First-principles data

Compound & Symmetry & Case & Theory & Remark & Photon energy of vertical emission on electron capture at charge -4, if radiative [eV] & Vertical photoionization energy for electron emission from charge state -5 [eV] \\
\hline
monoclinic HfO2 & P21/c & Re on Hf's site, net spin 1 μB at charge -4 and 0 μB at charge -5 & DD-r2SCAN & an unsure charge correction; such values missed their lab check & 0.11 & 1.77 \\